First-principles data

## InScI6 (space group P-31m, trigonal)
r2SCAN meta-GGA results
rigidity modulus: 3 GPa
elastic modulus: 9 GPa

## Ga7Hf10 (space group P-31m, trigonal)
r2SCAN meta-GGA results
ΔE_f: -0.49 eV per atom